- 4H-SiC, substitutional fluorine on the carbon site next to substitutional vanadium on the silicon site, 4H polytype, charge +2, spin 1, on the hexagonal site of C and the quasi-cubic site of Si, about C1 symmetry, nucleus: C with 3 Si at 1.85 to 1.86 Å and 1 V at 2.00 Å, 2.0 Å from the atom with the most spin: DD-PBE0 on HSE06 geometries carbon-13 contact hyperfine coupling -13.2 MHz, dipolar part of the ¹³C hyperfine interaction, (A∥ − A_iso)/2 0.37 MHz, spin density integrated over the atom's Voronoi cell -0.009 electrons
- amorphous indium gallium zinc oxide with an atomic ratio of In:Ga:Zn = 1:3:2, Ga atom (neighbours O at 1.82, 1.84 and 1.86 Å; H at 1.60 Å; nearest metal Zn at 2.99 Å; 1.6 Å from the defect) at an O vacancy with one H 2.2 Å away (charge -1; as H on metal; the missing O was bonded to 3 Ga; the metals nearest to the vacant site are Ga at 1.6 Å, Ga at 1.6 Å, Ga at 2.5 Å, Ga at 3.2 Å and Ga at 3.3 Å): HSE06 on r²SCAN geometries (remark: such values missed their lab check; a learned potential made the glass; metals trap two of the electrons, and in HSE06 such forms are almost never as stable as charge +1; the sign means little, as η is near 1) ⁷¹Ga NMR quadrupolar coupling parameter C_Q 9.1 MHz, electric field gradient asymmetry parameter 0.96
- NH₂/NH-terminated β-Si₃N₄(10-10) (4.5/4.5 per nm²) after swapping 0.8 NH₂ per nm² for Cl, reaction NH2(surface) + 1/2 Cl2(g) → Cl(surface) + 1/2 N2(g) + H2(g), 1.32 nm² cell: HSE06//r²SCAN+rVV10 (remark: not checked against measurements) average ΔE of reaction over the coverage range from zero to the present coverage -0.23 eV
- amorphous indium gallium zinc oxide with an atomic ratio of In:Ga:Zn = 5:1:6, In atom (bonded to 6 O; 2.54 Å from the defect) at interstitial H (charge +1; as a hydroxyl; nearest metals Zn at 2.2 Å, In at 2.5 Å, Zn at 2.5 Å, In at 2.5 Å and In at 2.6 Å): LAK on r²SCAN geometries (remark: such values missed their lab check, which had only other elements; a learned potential made the glass) ¹¹⁵In nuclear quadrupole coupling constant (C_Q) 152 MHz
- a single Ta adatom on Mo(211): transition-state theory on RPBE with r²SCAN+rVV10's prefactor (remark: the same calculation in r2SCAN+rVV10 missed its lab check on barriers) per-path rate constant for hopping in the direction with the second-lowest barrier at 25 °C 1.9e-31 s⁻¹, per-path rate constant for hopping in the direction with the second-lowest barrier at 100 °C 8.7e-23 s⁻¹, per-path rate constant for hopping in the direction with the second-lowest barrier at 250 °C 6.3e-13 s⁻¹, per-path rate constant for hopping in the direction with the second-lowest barrier at 400 °C 1.9e-07 s⁻¹
- amorphous In-Ga oxide (In:Ga = 1:5), Ga atom (bonded to 5 O; 3.34 Å from the defect) at an O vacancy holding one H (charge +1; as H on metal; the missing O was bonded to 3 Ga; nearest metals Ga at 1.9 Å, Ga at 2.1 Å, Ga at 2.4 Å, Ga at 3.4 Å and Ga at 3.6 Å): DFT (r2SCAN) (remark: not checked against measurements; a learned potential made the glass; includes a lasting rearrangement of the glass; without the cell's charged background, about 0.2 eV higher per unit of positive charge; with the core hole its sign may differ) Ga 1s BE shift (initial state only) vs. mean Ga BE of the defect-free film -0.09 eV, initial-state Ga 1s core-level shift (CLS) from the same atom's binding energy in the pristine structure -0.27 eV
- free-standing Hf₀.₅Zr₀.₅O₂ slab (parent phase: monoclinic P21/c, orientation: (-111), cation layers: 6), Hf and Zr in alternate planes, bare, doped with 2 Lu for Hf and 1 O vacancy per 44 Å² cell, dopants in the middle layers: one-shot HSE06 on r²SCAN+rVV10 orbitals and geometries (remark: not checked against measurements) Lu incorporation energy from bixbyite Lu₂O₃ with monoclinic HfO₂ formed 0.658 eV per Lu
- reaction Ru(CH3CH)Cp(CO)2* → RuCp(CO)2* + CH3CH* on Ru(10-15): harmonic transition-state theory on optB88-vdW//rev-vdW-DF2 (remark: the same calculation in rev-vdW-DF2 missed its lab check on barriers; an adsorbate's ring lies on the surface, and has nearly left its metal) log10 of the reverse rate constant in s⁻¹ at 300 °C, per site at unit coverages -1.5
- (2×1)-reconstructed Si(100) surface with each dimer capped by one OH and one H and all OH on the same side of the row, band of the Si-O stretch of OH bonded to Si (2 modes per cell) at the reacting site before the step O-H* + MoO2Cl2 → O-MoO2Cl* + HCl, 1.2 nm² cell: DFT (PBEsol) intensity-weighted centroid of the harmonic frequencies 797 cm^-1
- rutile SnO2 in P42/mnm, Cu on Sn's site, charge -1, 2 unpaired electrons, no free-carrier scattering, 1e20 defects/cm³: r²SCAN + T-matrix and Boltzmann transport (remark: this method missed its lab check on dopants that give free carriers; leaves out scattering by the defect's spin or reorientation) mean rate of pure mass-difference scattering of phonons by defects at 1.5 THz 0.17 ns⁻¹, mean rate of pure mass-difference scattering of phonons by defects at 2 THz 0.57 ns⁻¹, mean rate of pure mass-difference scattering of phonons by defects at 3 THz 3.8 ns⁻¹, mean rate of pure mass-difference scattering of phonons by defects at 4 THz 20 ns⁻¹, mean rate of pure mass-difference scattering of phonons by defects at 6 THz 36 ns⁻¹, mean rate of pure mass-difference scattering of phonons by defects at 8 THz 30 ns⁻¹
- substitutional Co on Ni sites at the (011) twin boundary of MnP-type NiSi, one solute atom per 0.66 nm²: RPBE (remark: not checked against measurements) change in ideal work of separation per segregant atom, Rice-Wang thermodynamic model, segregant at its most favourable site on either fracture surface (negative if embrittling) 0.19 eV
- MgO, substitutional gallium on the magnesium site next to hydrogen in an interstitial position, in its lowest form at each charge: hybrid DFT (HSE06) (remark: not checked against measurements) hydrostatic strain-induced shift in formation energy for charge state q = 0 at ΔV/V = -1.5% 184 meV, hydrostatic strain-induced shift in formation energy for charge state q = 0 at ΔV/V = +1.5% -184 meV, formation energy shift for q = 0 under -2% in-plane biaxial strain on (001), energetically preferred orientation 231 meV, formation enthalpy change of the defect in charge state 0 with uniaxial loading along [110] to -1% strain, preferred orientation 50 meV, formation enthalpy change of the defect in charge state 0 with uniaxial loading along [110] to +1% strain, preferred orientation -109 meV
- amorphous In-Ga-Zn oxide (In:Ga:Zn = 5:1:3), O atom (bonded to 3 In and 1 Zn; 3.27 Å from the defect) at an O vacancy holding one H (charge -1; as H on metal; the missing O was bonded to 4 In; nearest metals In at 1.7 Å, In at 1.8 Å, In at 2.2 Å, In at 2.4 Å and Zn at 3.2 Å): DFT (r2SCAN) (remark: not checked against measurements; a learned potential made the glass; it may ionize in a larger cell; metals trap two of the electrons, and in HSE06 such forms are almost never as stable as charge +1; without the cell's charged background, about 0.2 eV higher per unit of positive charge; with the core hole its sign may differ) O 1s BE shift (initial state only) vs. mean O BE of the defect-free film -0.22 eV, initial-state O 1s core-level shift (CLS) from the same atom's binding energy in the pristine structure -0.10 eV
- near-interface H-decorated C_Si defect in the polar-face SiO₂/4H-SiC stack, 6.4 Å into the 4H-SiC from interface 2, the C face, (000-1), of 4H-SiC against SiO2: hybrid DFT (HSE06) (remark: one site in one model; the passivant doesn't stay bonded at the defect; not checked against measurements) H binding energy at fixed charge state q = 0 (free-atom reference, positive = bound) 1.58 eV, H binding energy EB w.r.t. the free atom in the p-type limit (EF at the VBM of 4H-SiC, positive means bound) 3.09 eV, H binding energy Eb (free-atom reference, positive if bound, EF at 4H-SiC midgap) 1.58 eV
- aqueous cleavage of the Si-O bond of Si(C₆H₅)(OH)₂-OSiH₃ (a cluster model of a low-k film or a silane's monolayer) by HF with H₃O⁺, 3 further explicit waters, etchant at 1 mol/L, its parts already together, associative path: ωB97M-V/SMD//B3LYP-D4 (remark: this method missed its lab check) ΔG‡(25 °C, largest rise from reactants or any earlier minimum) 53.4 kJ mol⁻¹, decadic logarithm of the Eyring–Polanyi rate per bond in s⁻¹ at 25 °C with the pre-formed etchant complex at 1 mol dm⁻³ 3.4
- gas-phase dissociation TeCl(OSiMe3)⁺ → TeCl⁺ + OSiMe3: ωB97M-V//ωB97X-D3(BJ) (remark: not checked against measurements) dissociation energy at 0 K 3.72 eV
- the reaction SiH2N(C(CH3)(NCH3))(CH3)* → Me-amd* + SiH2* on Co/Si-terminated CoSi2(110), Me-amd: N,N'-dimethylacetamidinate: rev-vdW-DF2 (remark: not checked against measurements) reaction energy with each species adsorbed separately -0.15 eV
- hydroxylated α-Al₂O₃(0001) slab bearing 15.3 bridging OH per square nanometer of surface, band of the bend of CH bonded to two C and Ru (mixed with the C-C stretch of CH2 bonded to two C; the 7th highest in wavenumber of 7 such; 3 modes per cell) at the reacting site after the step Ru(chd)(CO)3 → Ru(chd)(CO)2* + CO (chd = 1,3-cyclohexadiene), 1.4 nm² cell: DFT (PBEsol) (remark: not checked against measurements; the product may have lower forms) IIR per cell (E ⊥ surface) 15 km/mol
- amorphous indium gallium zinc oxide with an atomic ratio of In:Ga:Zn = 2:1:3, Zn atom (neighbours O at 1.93, 1.93, 1.95 and 2.07 Å; nearest metal Zn at 2.71 Å; 2.78 Å from the defect) at interstitial H (charge +1; as a hydroxyl; nearest metals In at 2.7 Å, In at 2.8 Å, Zn at 2.8 Å, Zn at 2.8 Å and Ga at 3.1 Å): HSE06 on r²SCAN geometries (remark: such values missed their lab check; a learned potential made the glass; includes a lasting rearrangement of the glass; the sign means little, as η is near 1) ⁶⁷Zn quadrupolar coupling constant C_Q -11.5 MHz, electric field gradient asymmetry parameter 0.86
- α-cristobalite SiO2(101) with 4.9 single silanols per nm², reaction Ge-O-H* + AlMe3 → Ge-O-AlMe2* + CH4 (next cycle's ligand exchange; following O-H* + GeCl4 → O-GeCl3* + HCl and then O-GeCl3* + H2O → O-GeCl2(OH)* + HCl and then O-GeCl2(OH)* + H2O → O-GeCl(OH)2* + HCl and then O-GeCl(OH)2* + H2O → O-Ge(OH)3* + HCl; the grafted Ge is bonded to one O of the surface), 1.63 nm² cell: r²SCAN+rVV10 vacuum-aligned highest occupied eigenvalue of the slab in the final state without any gas-phase product -7.02 eV, energy of the slab's lowest unoccupied state relative to the vacuum level after reaction and removal of any gas-phase product -1.63 eV, outward dipole moment change Δμ per cell after the reaction step, relative to the surface before it, excluding any gas-phase product 0.05 e Å
- P6₃mc phase of GaN with 1.39% of its gallium atoms replaced by zirconium (6.1×10²⁰ cm⁻³), periodic array of neutral dopants, at the undoped r2SCAN lattice, no spin-orbit coupling: DFT (r2SCAN) (remark: the same calculation in HSE06 missed its lab check) Fermi energy referenced to the VBM 3.314 eV, absorption-edge blueshift 1.108 eV, electron optical effective mass 0.377 m₀, unscreened plasma energy ħω_p 1.49 eV
- baddeleyite-type HfO₂, substitutional tantalum on the hafnium site next to nitrogen in an interstitial position, in its lowest form at each charge: hybrid DFT (HSE06) (remark: the pair may not be bound; not checked against measurements) thermodynamic transition level ε(+2/0) relative to the valence band maximum at a hydrostatic volumetric strain of -1.5% 2.239 eV, thermodynamic transition level ε(+2/0) relative to the valence band maximum at a hydrostatic volumetric strain of +1.5% 2.147 eV, ε(+2/0) − E_VBM at -2% biaxial (001) strain 2.148 eV, ε(+2/0) − E_VBM at +2% biaxial (001) strain 2.259 eV, (+2/0) charge transition level above the VBM at -1% strain under uniaxial stress along [100] 2.225 eV, (+2/0) charge transition level above the VBM at +1% strain under uniaxial stress along [100] 2.143 eV
- amorphous InGaZnO4 with 6.9 OH per nm², O atom (in C4H11O3Si; bonded to C and Si) of the adsorbed product of the step O-Si(OEt)3* + H2O → O-Si(OH)(OEt)2* + EtOH (earlier: Si(OEt)4 binds at O-H and loses OEt as EtOH), coverage 0.86 per nm²: r²SCAN+rVV10 (remark: one small patch, and a learned potential made the glass; the surface is metastable, as it has a lower form; the product may have lower forms) oxygen–carbon bond length 1.43 Å, oxygen–silicon bond length 1.63 Å, height along the surface normal, measured from the adsorbate-free slab's topmost heavy atom 1.7 Å
- MoN in Pnma, substitutional gold on the nitrogen site: RPBE on r²SCAN geometries (remark: not checked against measurements; the perfect host can distort, which makes this less sure) Au impurity formation energy, referenced to bulk Au and N₂ 6.38 eV
- AlN, substitutional lithium on the aluminum site next to substitutional scandium on the aluminum site, charge +1, spin 3/2, about Cs symmetry, nucleus: Al with 4 N at 1.87 to 1.89 Å, 5.1 Å from the atom with the most spin, mean of 2 alike: PBEsol on HSE06 geometries (remark: the isotropic part lacks core polarization) ²⁷Al isotropic hyperfine coupling constant -7.48 MHz, ²⁷Al dipolar hyperfine coupling b (A∥ = a_iso + 2b) 0.35 MHz
- Ge(111) surface with each topmost Ge atom bonded to one H atom, etch step (*Ge)SiHCl2 + HF(g) → *GeH + SiHCl2F(g) (HF breaking the last Si-Ge back bond), 1.25 nm² cell: HSE06-D3(BJ)//r²SCAN+rVV10 (remark: r2SCAN+rVV10 missed its lab check on barriers) energy barrier from the adsorbed reactants to the transition state 1.66 eV, transition-state energy relative to the separated reactants 1.46 eV, reverse barrier height measured from the adsorbed product state 2.40 eV
- gaseous Ga(OSiH3), name: (siloxo)gallium: binary-encounter-Bethe (BEB) theory on G0W0 levels//ωB97X-D3(BJ) (remark: not checked against measurements) incident electron energy at maximum ionization cross section 73 eV
- bare Rh(111) surface, ordered monolayer of the phosphonic acid C18H39O3P (R-PO(OH)2 → RPO3H* + ½ H2, R = octadecyl), 3.22 molecules per nm², 1 per cell: optB88-vdW on rev-vdW-DF2 geometries (remark: this kind of calculation missed its lab check; such changes were mostly too negative; noisy by about 0.05 eV) ΔWF upon coating -1.62 eV
- reaction SiH3N(CH3)2* → SiH2N(CH3)2* + H* on Si-terminated PtSi(011) (axes b < a < c) precovered with 3.8 PF3 per nm², 1.58 nm² cell: harmonic transition-state theory on optB88-vdW//rev-vdW-DF2 (remark: the same calculation in rev-vdW-DF2 missed its lab check on clean surfaces' barriers; the layer rearranges into a lower form than its reference; counts from the reactant's rearranged layer; may be too fast, as any rise to the separated fragments isn't counted) log10 of the rate constant of the forward reaction in s⁻¹ at 200 °C 2.6, log10 of the rate constant of the forward reaction in s⁻¹ at 300 °C 4.3, log10 of the rate constant of the forward reaction in s⁻¹ at 400 °C 5.5
- amorphous indium gallium zinc oxide with an atomic ratio of In:Ga:Zn = 4:1:1, O atom (bonded to 3 In; 3.54 Å from the defect) at interstitial H (charge +1; as a hydroxyl; nearest metals In at 2.5 Å, Zn at 2.5 Å, In at 2.6 Å, In at 2.8 Å and In at 3.0 Å): HSE06 on r²SCAN geometries (remark: such values missed their lab check; a learned potential made the glass) ¹⁷O C_Q 5.90 MHz
- non-polar orthorhombic Pbcn phase of HfO₂ with uncompensated oxygen vacancies on 3.12% of the O sites, clamped to the polar phase's (001) plane at -2% biaxial strain, in its own lowest orientation, Hf32O62 cell: HSE06 on r²SCAN+rVV10 geometries (remark: not checked against measurements) energy referenced to the polar Pca21 film -17.5 meV per formula unit
- IrF₃(a) → IrF₂(a) + F(a) on the Ir(100) facet: harmonic transition-state theory on r²SCAN+rVV10//rev-vdW-DF2 (remark: the same calculation in rev-vdW-DF2 missed its lab check on barriers; further bonds break past the saddle) log10 of the rate constant of the forward reaction in s⁻¹ at 200 °C 8.6, log10 of the rate constant of the forward reaction in s⁻¹ at 300 °C 9.5, log10 of the rate constant of the forward reaction in s⁻¹ at 400 °C 10.1, log10 of the reverse rate constant in s⁻¹ at 300 °C, per site at unit coverages 4.7